Simulation summary

Calculations on the band of the scissor of CH2 bonded to two C (mixed with the antisymmetric deformation of CH3 bonded to C; one mode per cell) at the reacting site after the step O-H* + Si(nPr)Cl3 → O-Si(nPr)Cl2* + HCl on (0001)-oriented α-Al<sub>2</sub>O<sub>3</sub> with a hydroxylated surface (15.3 bridging OH sites/nm²) (1.4 nm² cell) with r2SCAN+rVV10 (remark: such values missed their lab check in r2SCAN+rVV10; the product may have lower forms) yield a harmonic wavenumber of 1499 cm-1.
With rev-vdW-DF2, we obtain for the band of the bend of OH bonded to Si (mixed with the Si-O stretch of OH bonded to Si; the lower in wavenumber of 2 such; one mode per cell) at the reacting site after the step O-H* + SiMe3(NMe2) → O-SiMe2(NMe2)* + CH4 on SiO<sub>2</sub> (amorphous, surface OH: 4.1 nm⁻²) (1.5 nm² cell) (remark: such values missed their lab check in r2SCAN+rVV10; one small patch, and a learned potential made the glass; the product may have lower forms) a harmonic wavenumber of 1055 cm-1.
Calculations on the band of the in-plane vibration of H bonded to three Rh (the higher in wavenumber of 2 such; 2 modes per cell) at the reacting site after the step H2 → H* + H* (H2 dissociates at a bond to H) on bare Rh(111) surface (1.0 nm² cell) with DFT-PBEsol (remark: such values missed their lab check in r2SCAN+rVV10; the product may have lower forms) yield a harmonic wavenumber (intensity-weighted mean) of 847 cm-1.
With rev-vdW-DF2, we obtain for the band of the Si-Si stretch of SiH2 bonded to two Si (mixed with the Si-Si stretch of SiH3 bonded to Si; one mode per cell) at the reacting site after the step Si2H6(g) → Si2H5* + H* (at an adatom and the nearest rest atom (bare Si and bare Si)) on clean Si(111)(2×2) with adatoms (1.5 nm² cell) (remark: the product may have lower forms) a harmonic wavenumber of 453 cm-1.
With PBEsol at r2SCAN's lattice, we obtain for a pair made of oxygen-site nitrogen and tin-site aluminum (N<sub>O</sub>–Al<sub>Sn</sub>) in rutile O<sub>2</sub>Sn (charge +4, C1 symmetry, local vibrational mode: the highest of 6 found about its light atoms) (remark: its lab check passed, but had no case like this; the defect has a further local mode, which wasn't calculated) a harmonic wavenumber of 1242 cm-1.
With r2SCAN+rVV10, we obtain for the band of the C-C stretch of CH3 bonded to C (the highest in wavenumber of 3 such; 2 modes per cell) at the reacting site after the step Cu(acac)2 → Cu(acac)* + acac* on bare Ru(0001) surface (1.0 nm² cell) (remark: such values missed their lab check in r2SCAN+rVV10; the product may have lower forms) a harmonic wavenumber (intensity-weighted mean) of 1216 cm-1.
Calculations on the band of the symmetric N-C stretch of CH3 bonded to N (mixed with the rock of CH3 bonded to N; one mode per cell) at the reacting site after the step SiMe3(NMe2) → SiMe3* + NMe2* on bare Al(111) surface (1.1 nm² cell) with r2SCAN+rVV10 (remark: such values missed their lab check in r2SCAN+rVV10; the product may have lower forms) yield a harmonic wavenumber of 972 cm-1 and a harmonic wavenumber with D in place of H of 833 cm-1.
With rev-vdW-DF2, we obtain for the band of the bend of SiH bonded to two Ge and Si (the lower in wavenumber of 2 such; one mode per cell) at the reacting site before the step Cl* + H* → HCl(g) (at neighbouring atoms of two dimers in one row (Si-Cl and Si-H)) on otherwise clean Si0.25Ge0.75(001)-2×1 (2.5 nm² cell) a harmonic wavenumber of 530 cm-1.
Calculations on a pair made of silicon-site gallium and a carbon-on-silicon antisite (Ga<sub>Si</sub>–C<sub>Si</sub>) in 4H-CSi (4H polytype, charge -1, Cs symmetry, local vibrational mode: the 3rd highest of 4, in a phonon gap) with DFT (r2SCAN) (remark: its lab check passed, but had no case like this) yield a harmonic wavenumber of 676 cm-1 and a harmonic wavenumber (¹³C in place of ¹²C at the defect's C) of 673 cm-1.
Calculations on Al on Y's site next to Zr on Y's site in cubic Y2O3 (Ia-3) (charge +2, C1 symmetry, local vibrational mode: the only one found about its light atoms, mainly a stretch of O-Al) with HSE06 at r2SCAN's lattice (remark: its lab check passed, but had no case like this; may lie within the host's longitudinal optical band) yield a harmonic wavenumber of 624 cm-1.
Calculations on the band of the Si-N stretch of NH2 bonded to Ru and Si (one mode per cell) at the reacting site after the step Ru(chd)(CO)3 → Ru(chd)(CO)2* + CO (chd = 1,3-cyclohexadiene) on β-Si3N4(0001) with 6.0 NH2 and 6.0 NH per nm² (1.5 nm² cell) with DFT-PBEsol (remark: such values missed their lab check in r2SCAN+rVV10; the product may have lower forms) yield a harmonic wavenumber of 754 cm-1.
Calculations on the band of the Hf-Cl stretch of Cl bonded to Hf (one mode per cell) at the reacting site before the step O-HfCl3* + H2O → O-HfCl2(OH)* + HCl (earlier: HfCl4 binds at O-H and loses Cl as HCl) on hydroxylated (-111)-oriented monoclinic ZrO<sub>2</sub> surface with 4.5 × 10¹⁴ bridging OH/cm² (1.3 nm² cell) with DFT-PBEsol (remark: such values missed their lab check in r2SCAN+rVV10; less sure, as it couples to atoms that were held) yield a harmonic wavenumber of 336 cm-1.
Calculations on the band of the symmetric Co-Cl stretch of Cl bonded to three Co (mixed with the motion of the slab's own bonds; one mode per cell) at the reacting site after the step HfCl4 → HfCl3* + Cl* on bare Co(0001) (0.8 nm² cell) with rev-vdW-DF2 (remark: such values missed their lab check in r2SCAN+rVV10; the product may have lower forms) yield a harmonic wavenumber of 300 cm-1.
Calculations on the band of the symmetric C-H stretch of CH3 bonded to Al (one mode per cell) at the reacting site before the step Cl* + AlMe2* → AlMe2Cl (earlier: AlMe2Cl monomer dissociates at its bond to Cl) on bare Ir(111) surface (1.0 nm² cell) with DFT-PBEsol (remark: such values missed their lab check in r2SCAN+rVV10) yield a harmonic wavenumber of 2945 cm-1.
With DFT (r2SCAN), we obtain for a pair made of selenium-site nitrogen and selenium-site nitrogen (N<sub>Se</sub>–N<sub>Se</sub>) in 2H-Se<sub>2</sub>W (2H polytype, at the measured lattice, charge 0, Cs symmetry, local vibrational mode: the 7th highest of 8, mostly of atoms other than the defect's N and N, in a phonon gap) (remark: its lab check passed, but had no case like this) a harmonic wavenumber of 170 cm-1.
Calculations on Cl on S's site next to interstitial H in 2H-WS2 (P63/mmc) (2H polytype, at the measured lattice, charge -1, Cs symmetry, local vibrational mode: the highest of 5, mainly a stretch of W-H) with DFT-PBEsol yield a harmonic wavenumber of 1348 cm-1.
With DFT-PBEsol, we obtain for the band of the antisymmetric C-H stretch of CH3 bonded to C (6 modes per cell) at the reacting site after the step O-H* + Si(OEt)4 → O-Si(OEt)3* + EtOH on amorphous InGaZnO4 with 6.9 OH per nm² (1.2 nm² cell) (remark: such values missed their lab check in r2SCAN+rVV10; one small patch, and a learned potential made the glass; the product may have lower forms) a harmonic wavenumber (intensity-weighted mean) of 3024 cm-1.
Calculations on the band of the wag of CH2 bonded to two Mo and N (mixed with the rock of CH3 bonded to N; one mode per cell) at the reacting site after the step NMe2* → MeN=CH2* + H* (earlier: NMe2 is adsorbed alone) on bare Mo(110) (1.1 nm² cell) with r2SCAN+rVV10 (remark: such values missed their lab check in r2SCAN+rVV10; the product may have lower forms) yield a harmonic wavenumber of 1211 cm-1.
Calculations on a pair made of hafnium-site silicon and hafnium-site magnesium (Si<sub>Hf</sub>–Mg<sub>Hf</sub>) in HfO<sub>4</sub>Zr (Pc, no. 7) (polar orthorhombic phase, Hf and Zr in alternate (001) planes, charge -2, C1 symmetry, local vibrational mode: the 3rd highest of 3, mostly of atoms other than the defect's Si) with RPBE at r2SCAN's lattice (remark: its lab check passed, but had no case like this) yield a harmonic wavenumber of 826 cm-1.
With HSE06 at r2SCAN's lattice, we obtain for a pair made of an interstitial hydrogen atom and hafnium-site scandium (H<sub>i</sub>–Sc<sub>Hf</sub>) in o-HfO<sub>2</sub> (Pca2<sub>1</sub>, no. 29) (charge 0, C1 symmetry, local vibrational mode: the 3rd highest of 3, a bend or wag of H across its bond to O) (remark: may lie within the host's longitudinal optical band) a harmonic wavenumber of 809 cm-1.
Calculations on a pair made of an interstitial beryllium atom and gallium-site calcium (Be<sub>i</sub>–Ca<sub>Ga</sub>) in GaN (charge +1, C1 but nearly Cs symmetry, local vibrational mode: the 7th highest of 9 found about its light atoms, mostly of atoms other than the defect's Be, in a phonon gap) with DFT (r2SCAN) (remark: its lab check passed, but had no case like this; further local modes may be missing) yield a harmonic wavenumber of 500 cm-1.
With DFT (r2SCAN), we obtain for a pair made of phosphorus-site oxygen and phosphorus-site nitrogen (O<sub>P</sub>–N<sub>P</sub>) in GaP (charge 0, Cs symmetry, local vibrational mode: the highest of 5) a harmonic wavenumber of 503 cm-1, a harmonic wavenumber (64-site cell, one k-point) of 508 cm-1 and a harmonic wavenumber (¹⁵N in place of ¹⁴N at the defect's N) of 487 cm-1.
With HSE06 at r2SCAN's lattice, we obtain for a pair made of germanium-site phosphorus and silicon-site gallium (P<sub>Ge</sub>–Ga<sub>Si</sub>) in zinc blende GeSi (an ordered alloy, charge 0, C3v symmetry, local vibrational mode: the 2nd highest of 4, mainly a stretch of Ga-P, in a phonon gap) (remark: its lab check passed, but had no case like this) a harmonic wavenumber (64-site cell, one k-point) of 300 cm-1.
With DFT (r2SCAN), we obtain for a pair made of a zirconium vacancy and silicon-site phosphorus (V<sub>Zr</sub>–P<sub>Si</sub>) in O<sub>4</sub>SiZr (I4<sub>1</sub>/amd, no. 141) (charge -1, C1 symmetry, local vibrational mode: the 2nd highest of 3 found about its light atoms, mainly a stretch of Si-O, in a phonon gap) (remark: its lab check passed, but had no case like this) a harmonic wavenumber of 771 cm-1, a harmonic wavenumber (¹⁸O in place of ¹⁶O at the defect's O) of 746 cm-1 and a harmonic wavenumber (³⁰Si in place of ²⁸Si at a Si 1.71 Å from the defect's O) of 764 cm-1.
With DFT-PBEsol, we obtain for the band of the Ge-H stretch of GeH bonded to three Ge (the higher in wavenumber of 2 such; 2 modes per cell) at the reacting site after the step Ge-H* + SiMe3(NMe2) → Ge-SiMe3* + HNMe2 on H-passivated Ge(111) surface with one H bonded to each top-layer Ge (1.2 nm² cell) (remark: the product may have lower forms) a harmonic wavenumber (intensity-weighted mean) of 1995 cm-1.
Calculations on the band of the antisymmetric Ag-N stretch of N bonded to two Ag and two C (mixed with the torsion of CH3 bonded to N; skeletal bend at N bonded to two Ag and two C; one mode per cell) at the reacting site after the step SiMe3(NMe2) → SiMe3* + NMe2* on bare Ag(111) surface (1.2 nm² cell) with r2SCAN+rVV10 (remark: such values missed their lab check in r2SCAN+rVV10; the product may have lower forms) yield a harmonic wavenumber of 349 cm-1 and a harmonic wavenumber with D in place of H of 302 cm-1.
Calculations on the band of the O-H stretch of hydrogen-bonded OH bonded to Al and Hf (one mode per cell) at the reacting site after the step O-H* + HfCl4 → O-HfCl3* + HCl on saturated AlN(10-10) with one Al–OH bond per topmost Al and one N–H bond per topmost N (0.9 nm² cell) with DFT-PBEsol (remark: the product may have lower forms) yield a harmonic wavenumber of 3203 cm-1.
Calculations on the band of the symmetric Si-C stretch of CH3 bonded to Si (one mode per cell) at the reacting site after the step SiMe3(NMe2) → SiMe3* + NMe2* on bare InP(110) (1.5 nm² cell) with r2SCAN+rVV10 (remark: the product may have lower forms) yield a harmonic wavenumber of 627 cm-1 and a harmonic wavenumber with D in place of H of 564 cm-1.
With HSE06 at r2SCAN's lattice, we obtain for S on C's site next to interstitial H in C (Fd-3m) (charge +1, C3v symmetry, local vibrational mode: the highest of 2, mainly a stretch of S-H) a harmonic wavenumber of 3184 cm-1.
With DFT (r2SCAN), we obtain for B on Mg's site next to a vacancy of Mg in MgO (Fm-3m) (charge -1, Cs symmetry, local vibrational mode: the highest of 4) (remark: its lab check passed, but had no case like this) a harmonic wavenumber of 1251 cm-1 and a harmonic wavenumber (¹⁰B in place of ¹¹B at the defect's B) of 1297 cm-1.